Simulation summary

With DFT-PBEsol, we obtain for Li8GeO6 in R-3 (in the unit cell of Li8SnO6) an electron band mass of 0.57 m_e. Calculations on lithium tetrafluoroaluminate in Cmmm with MS2 yield an electron band mass of 0.60 m_e. Calculations on MgCd4Se2Te3 in I-4m2 (under uniaxial strain of +1.5% in the [110] direction, other dimensions fixed) with DFT-PBEsol yield an electron band mass of 0.07 m_e. With PBE+D3, we obtain for GaAl6N7 in R3m (P = 20 GPa) an electron band mass of 0.38 m_e. Calculations on MgCdAl4O8 in F-43m with rSCAN yield an electron band mass of 0.35 m_e. With optB86b-vdW, we obtain for In3AlGa2P6 in P31m (-2% biaxial strain in the (0001) plane) (remark: doubtful) an electron band mass of 0.12 m_e. Calculations on BaHgGeSe4 in Ama2 ([001], [010] shear strain component = +1.8%) with DFT-PBE yield an electron band mass of 0.50 m_e. Calculations on Ga3P2As in Cc (biaxially strained by -3% in the (001) plane, cell otherwise fixed) with DFT-PBEsol (remark: doubtful) yield an electron band mass of 0.36 m_e. With DFT-r2SCAN, we obtain for AlYO3 in P3m1 (at 4.5 GPa) an electron band mass of 0.41 m_e. Calculations on Zn7S4Se3 in R3m with DFT-PBEsol yield an electron band mass of 0.13 m_e. Calculations on ZrSnGeSi3N8 in R3m (-1.2% axial strain in the [0001] direction) with DFT-PBEsol yield an electron band mass of 0.26 m_e. Calculations on CdMgZn2Se4 in P-42m (+1.6% biaxial strain in the (110) plane) with SCAN yield an electron band mass of 0.13 m_e. With WC, we obtain for NiZnTi2O6 in R3 (under uniaxial strain of -3% in the [1-100] direction, other dimensions fixed) (remark: doubtful) an electron band mass of 2.41 m_e. Calculations on Cd2ZnS2Se in Imm2 with DFT-PBEsol yield an electron band mass of 0.10 m_e. Calculations on KLiTe in P4/nmm (+3% biaxial strain in the (001) plane) with DFT (LDA) yield an electron band mass of 0.24 m_e. Calculations on Zr3SiO8 in Pmmm with DFT-r2SCAN yield an electron band mass of 0.89 m_e. Calculations on zinc-blende TiC in F-43m with MS2 yield an electron band mass of 0.48 m_e. Calculations on CsSb2Se4 in P-1 (biaxial ε∥ = +1%, (001) plane) with PBE+D3(BJ) yield an electron band mass of 0.67 m_e. Calculations on Ge2CO6 in C222 (P = 5 GPa) with DFT-r2SCAN yield an electron band mass of 0.49 m_e. Calculations on KScHf2O6 in Amm2 with DFT-PBEsol (remark: doubtful) yield an electron band mass of 1.86 m_e. With rev-vdW-DF2, we obtain for zirconium tetraiodide in P-43m (biaxial ε∥ = -2%, (001) plane) (remark: doubtful) an electron band mass of 1.84 m_e. Calculations on MgCdSc4O8 in F-43m with DFT-PBEsol yield an electron band mass of 0.43 m_e. With rSCAN, we obtain for PbTiN2 in P4/nmm (remark: doubtful) an electron band mass of 0.34 m_e. Calculations on rhombohedral potassium niobium oxide (-0.5% axial strain in the [11-20] direction) with DFT-r2SCAN yield an electron band mass of 0.75 m_e. Calculations on Pb4HfZrSn2O12 in Amm2 (biaxial ε∥ = -0.5%, (100) plane) with DFT-PBEsol yield an electron band mass of 0.34 m_e. Calculations on Lu2TaNbO8 in C2 with DFT-PBE yield an electron band mass of 3.26 m_e. Calculations on Cs3Bi7Se12 in Cm (+2% uniaxial strain along [100], other dimensions held) with DFT-PBEsol yield an electron band mass of 0.20 m_e. Calculations on zinc silicon nitride in P3m1 with DFT-PBE yield an electron band mass of 0.21 m_e. With DFT (LDA), we obtain for SnSiO4 in C2/m (biaxial ε∥ = -1%, (100) plane) an electron band mass of 0.54 m_e. Calculations on MoCr2Si6 in C222 (biaxial ε∥ = +0.5%, (001) plane) with DFT-PBE (remark: doubtful: the gap is so narrow that the bands may be inverted) yield an electron band mass of 0.68 m_e. With LAK, we obtain for YAlN2 in I41/amd an electron band mass of 0.38 m_e. With rev-vdW-DF2, we obtain for MgGeO2 in P4mm (P = 6 GPa) (remark: doubtful) an electron band mass of 0.86 m_e.